{"compound": "monoclinic HfO2", "space_group": "P21/c", "system": "Nb on Hf's site next to interstitial H, charge -1, spin 1/2, about C1 symmetry, nucleus: Hf with 7 O at 2.01 to 2.27 Å, 3.9 Å from the atom with the most spin", "method": "DFT-HSE06", "Voronoi spin population of the atom [electrons]": 0.005, "N_d↑ − N_d↓ in the atom's PAW sphere [electrons]": 0.005}
{"compound": "O interstitial near the amorphous La2O3/amorphous SiO2 interface", "system": "d = 3.2 Å from interface 1 into a-La2O3, first shell: 4 La / 1 O (charge +2), 4 La (charge -2)", "method": "TASK", "remark": "one site in one model; shallow levels aren't counted; includes a wider rearrangement of the stack; the defect moves or rebonds away from this site; its depth differs with its charge", "most stable defect charge state with the Fermi energy at the amorphous La2O3 valence-band edge [e]": 2, "thermodynamically stable charge state for E_F at the a-La2O3 CBM [e]": -2}
{"compound": "non-crystalline Si2N2O with surface densities of 1.7 NH2, 3.4 OH and 3.4 NH per nm², after adsorbing 0.8 HF per nm²", "system": "removal of one surface atom as NH3(g), in-plane supercell area: 1.18 nm2", "method": "r2SCAN+rVV10", "remark": "not checked against measurements; a rebuilt layer, which a real surface needn't reach; an upper bound; one patch of a glass that a learned potential made; the starting surface has a lower form", "E_removal (easiest site found, any ligands from the surface) [eV]": 4.52}
{"compound": "F adsorbed on clean Si(111)-2×2 (adatom and rest-atom structure), 1.3 atoms/nm²", "system": "removal of one surface atom as SiF(g), in-plane supercell area: 1.53 nm2", "method": "r2SCAN+rVV10", "remark": "not checked against measurements; an upper bound", "E_removal (easiest site found, any ligands from the surface) [eV]": 4.45}
{"compound": "wurtzite AlN with Zn on 16.7% of the cation sites and Ti on 16.7% of the cation sites", "system": "(0001) film at -1% biaxial strain, one quasi-random Al32Zn8Ti8N48 cell, uniform polarization reversal through the layered hexagonal structure", "method": "DFT-PBEsol", "remark": "the same calculation in r2SCAN+rVV10 missed its lab check; real films switch at far lower fields", "intrinsic coercive field for forward switching, from the steepest slope of the energy path [MV/cm]": 30.1, "E_c (intrinsic, max. path slope, backward) [MV/cm]": 29.3}
{"compound": "B4 zinc monoxide", "system": "substitutional Ag impurity at the Zn site paired with a substitutional F impurity at the O site (Ag_Zn–F_O), charge +1, spin 1/2, about Cs symmetry, nucleus: Zn with 4 O at 1.96 to 1.98 Å, 3.53 Å from the atom with the most spin", "method": "DFT-HSE06", "eQV_zz/h (⁶⁷Zn) [MHz]": 3.18, "asymmetry parameter η": 0.88, "Voronoi spin population of the atom [electrons]": 0.005, "l = 0 projected spin population in the atom's PAW sphere [electrons]": -0.001, "net p-electron spin within the atom's projector augmented-wave sphere [electrons]": 0.001, "N_d↑ − N_d↓ in the atom's PAW sphere [electrons]": 0.005}
{"compound": "OH⁻ attack on a SiF3-OSiH3 cluster representing SiO2 with Si–O bond rupture in aqueous medium", "system": "microsolvated by 4 extra waters, 1 mol/L etchant, associative route", "method": "B3LYP-D4/C-PCM", "remark": "this method missed its lab check", "free energy difference at 25 °C between the two points that fix the ωB97M-V barrier (upper minus lower) [kJ mol⁻¹]": 60.7}
{"compound": "the reaction CHC(CF3)(O)O* → CF3C(O)O* + CH* on Ir(100)", "method": "RPBE//rev-vdW-DF2", "remark": "not checked against measurements", "energy of reaction with all species adsorbed separately [eV]": -1.54}
{"compound": "wurtzite gallium mononitride", "system": "native N interstitial paired with a native N interstitial (N_i–N_i), charge 0, C1 symmetry, local vibrational mode: the 4th highest of 7 found about its light atoms, in a phonon gap", "method": "DFT-r2SCAN", "remark": "its lab check passed, but had no case like this", "harmonic wavenumber shift Δν for double ¹⁵N-for-¹⁴N substitution of the defect's two nitrogen atoms [cm^-1]": -3.9, "isotopic frequency shift Δν in the harmonic approximation (nitrogen-15 replacing one nearby nitrogen-14) [cm^-1]": -6.5}
{"compound": "gas-phase adduct of Ga(CH3)2F with HF preceding protonolysis to Ga(CH3)F2 and CH4", "system": "singlet state", "method": "PBE0-D3(BJ)//ωB97X-D3(BJ)", "remark": "not checked against measurements", "ΔH_298 with respect to the isolated reactants [kJ mol⁻¹]": -47.5}
{"compound": "SiO2 on 4H-SiC(1-100)", "system": "O atom (bonded to 2 Si at 1.60 to 1.61 Å with an angle of 155°; 5.3 Å from the defect's centre; 6.1 Å into the amorphous SiO2 from the other interface) at an O vacancy (charge +1; spin moment 1 μB; 4.6 Å into the amorphous SiO2 from the interface) in a stack", "method": "r2SCAN ΔSCF on HSE06 geometries", "remark": "atoms' shifts narrowly missed their lab check; one small model of the interface; the mean of any spin-split line; atoms move off their sites", "O 1s chemical shift relative to the same atom in the absence of the defect [eV]": 0.16}
{"compound": "O vacancy near the interface of SiO2 on the polar faces of Al0.25Ga0.75N", "system": "2.7 Å from the N-face Al0.25Ga0.75N (000-1) interface (interface 2) into the amorphous SiO2, bonded to 2 Si", "method": "HISS", "remark": "one site in one model; shallow levels aren't counted; includes a wider rearrangement of the stack", "stable charge state at the VBM of Al0.25Ga0.75N [e]": 2, "lowest-energy charge state with the Fermi level at the Al0.25Ga0.75N CBM [e]": 0.00}